DFT results

Crystal & Symmetry & System & Functional & Remark & Result \\
\hline
Mg2Au4Se3S5 & P1 & - & optPBE-vdW & doubtful: it includes the strain energy of another functional's geometry & energy of mixing from MgAu2Se4 and MgAu2S4 in the I41/a structure 2.727 meV/atom \\
Mg5ZnTe6 & P-31m, trigonal & -1% [0001] uniaxial strain & DFT-HSE06 & - & volume 25.6 Å³/atom \\